Computed values

r2SCAN meta-GGA gives Cu3KS2 (space group C2/m, monoclinic) an E_form of -0.57 eV/atom.
VASP (PBE+U) gives silver (100) with successive MgO, NiO and NiO overlayers under 2% compression a work function (WF) of 3.59 eV, a ΔE_ordering of 56.9 meV and an interfacial separation energy of 0.318 J/m2.